First-principles data

Q: What does r²SCAN give for Cu2CdSnO4 in I4mm?
A: The volume per atom is 13 A^3/atom.